When a Se atom (bonded to 3 Co of the surface) of reacted H2Se (split into Se (on Co) and 2 × H (on Co)) on pristine cobalt (0001) substrate (areal coverage of 1.19 per square nanometer) is calculated with PBEsol ΔSCF on r2SCAN+rVV10 geometries (remark: its lab check passed, but had no case like this; its calibration, in a metal, may not carry over; other products may be lower), the binding energy of the Se 3d5/2 photoemission line (zero at the Fermi level, calibrated using one measured line) is 53.42 eV. We ran RPBE ΔSCF on r2SCAN+rVV10 geometries on a Se atom (bonded to 4 W of the surface) of reacted H2Se (split into Se (on W) and 2 × H (on W)) on pristine tungsten (110) substrate (areal coverage of 0.88 per square nanometer) (remark: its lab check passed, but had no case like this; its calibration, in a metal, may not carry over; other products may be lower) and found that its binding energy of the Se 3d5/2 photoemission line (zero at the Fermi level, calibrated using one measured line) is 54.30 eV.